Crystal  Symmetry  Case  Functional  Remark  Volume [Å3/atom]
TaW₂Mo₅  I4/mmm, no. 139  -  HISS  -  16
Zn5SSe2Te2  I4mm  -  PBEsol  -  21
CaLaCeZn  I4/mmm, no. 139  -  HSE06  doubtful: it relaxed to a cell whose proportions differ from the given one's by over 8%  34
Ag₂Ga₂SeSTe₂  C2, no. 5  biaxial ε∥ = +1%, (001) plane  PBE0+SOC  -  27